Calculated properties

| crystal | case | functional | remark | CBM depth below vacuum [eV] |
|---|---|---|---|---|
| hafnium disulfide (HfS2) | two-dimensional crystal | PBE | - | 5.2 |
| ordered WSe0.5Te1.5 | two-dimensional crystal | rev-vdW-DF2 | doubtful | 3.5 |
| GaP | sheet | r2SCAN | - | 3.8 |
| Sb2O2ClBr | two-dimensional crystal | PBEsol | - | 4.9 |
| molybdenum diselenide (MoSe2) | two-dimensional crystal, uniaxial strain of +1.2% in the sheet plane, transverse to the shortest primitive vector | rSCAN | - | 4.2 |
| HfTiAs2Br2 | sheet, +2% biaxial strain in its plane | LDA | doubtful | 4.3 |
| MoSeTe | two-dimensional crystal, in-plane εxx = εyy = +1.2% | PBEsol | - | 4.0 |
| ZrPtSe4 | two-dimensional crystal | PW91 | - | 4.7 |
| ZrS2 | sheet, +0.75% uniaxial strain along a shortest lattice vector | PBE0@PBE | - | 4.5 |
| boron nitride (BN) | two-dimensional crystal | LAK | - | 1.0 |
| ordered Mo0.5W0.5S2 | two-dimensional crystal, uniaxial strain of +4.5% in the sheet plane, transverse to the shortest primitive vector | PBE | - | 4.4 |
| BiSb3Se4Te2 | two-dimensional crystal, in-plane εxx = εyy = -1.6% | PBE | - | 4.6 |
| ZnAu2SiS4 | two-dimensional crystal | PBE | - | 3.6 |
| AuBr | sheet, +6% uniaxial strain in its plane, at right angles to a shortest lattice vector, other dimensions held | HSEsol | - | 2.9 |
| Pb3GeSSe2Te | two-dimensional crystal, uniaxial strain of +0.75% parallel to the shortest primitive vector | PBEsol | doubtful | 3.7 |
| tin disulfide (SnS2) | two-dimensional crystal | rev-vdW-DF2 | - | 5.6 |
| ordered SnSe0.5S1.5 | two-dimensional crystal | PBE | - | 5.3 |
| Sn2SSe | sheet | PBE | doubtful: the k-points may have missed a band edge, or a crossing of bands | 3.1 |
| tin diselenide (SnSe2) | two-dimensional crystal | r2SCAN | - | 5.3 |
| ordered PbS0.5Se0.5 | two-dimensional crystal | HSE06 | doubtful | 2.8 |
| WSSe | two-dimensional crystal | HSEsol | doubtful | 3.8 |
| ordered W0.5Mo0.5Se2 | two-dimensional crystal | LDA | - | 3.9 |
| ordered Hf0.5Zr0.5S2 | two-dimensional crystal, uniaxial strain of +2.4% parallel to the shortest primitive vector | PBE | - | 5.3 |
| WSeTe | sheet | r2SCAN | doubtful | 4.1 |
| TiSnF8 | two-dimensional crystal, in-plane εxx = εyy = +2% | optB86b-vdW | - | 6.9 |
| ScTeCl | two-dimensional crystal, in-plane εxx = εyy = +3% | PBE | doubtful | 3.8 |
| BiSbI6 | two-dimensional crystal | WC | - | 3.7 |
| Sn2Ge2Se5S3 | two-dimensional crystal, in-plane εxx = εyy = -1.2% | HSE06@PBE | doubtful: the step to a band edge, which was taken from another method's bands, may not hold here | 5.4 |
| tungsten disulfide (WS2) | two-dimensional crystal | HSE06 | - | 3.6 |
| ordered In0.5Ga0.5Se | two-dimensional crystal, in-plane εxx = εyy = -0.75% | HSE06+D3(BJ) | doubtful | 3.6 |
| ordered W0.5Mo0.5O2 | two-dimensional crystal | PBE | - | 5.3 |
| Sb2S3 | sheet | SCAN | - | 5.2 |